First-principles data

| compound | space group | case | functional | result |
|---|---|---|---|---|
| MoSe2Te2W | Cm | ultrathin sheet, 2 layers | HSE06+D3 | calculated smallest valence-to-conduction band gap at the same k-point 1.557 eV |
| mercury thallium chloride HgTlCl | - | slab model of the (100) surface, about 9 Å thick (on the ordered crystal's own axes), with F for the outermost Cl | SCAN+rVV10 | calculated smallest valence-to-conduction band gap at the same k-point 2.281 eV |
| titanium gallium carbide Ti2GaC | R3m | (11-20) facet, 4.6 Å film | optB88-vdW | vacuum work function 3.6 eV |
| Sc-Hf-Pt compound ScHfPt6 | P4/mmm | - | BEEF-vdW | N(E) within ~0.4 eV of EF 0.436 states/eV per atom |